Calculations on an N atom (bonded to H, and to N of the surface; accepting 2 H bonds from N) of intact adsorbed NH on Si₃N₄(0001) (β phase, NH₂: 6.0 nm⁻², NH: 6.0 nm⁻²) (coverage 0.67 per nm²) with HSE06 ΔSCF on r2SCAN+rVV10 geometries (remark: its lab check passed, but had no case like this; at best metastable, as a reacted form is lower) yield a N 1s binding energy (referenced to the vacuum level of the adsorbate-free surface, calibrated to one measured line) of 401.59 eV and a nitrogen 1s core-electron binding energy shift (ΔCEBE) from the same level in the substrate of 1.15 eV.
With PBEsol ΔSCF on r2SCAN+rVV10 geometries, we obtain for an N atom (in C6H20HfN3O3Sn; bonded to 2 C and Hf; one of 2 alike) of the adsorbed product of the step Sn-O-H* + Hf(NMe2)4 → Sn-O-Hf(NMe2)3* + HNMe2 (earlier: SnCl4 binds at O-H and loses Cl as HCl, then H2O replaces the grafted group's Cl with OH, releasing HCl (three times)) on α-cristobalite SiO2(101) with 4.9 single silanols per nm² (coverage 0.61 per nm²) (remark: its lab check passed, but had no case like this; the product may have lower forms) a N 1s binding energy (referenced to the vacuum level of the adsorbate-free surface, calibrated to one measured line) of 403.43 eV.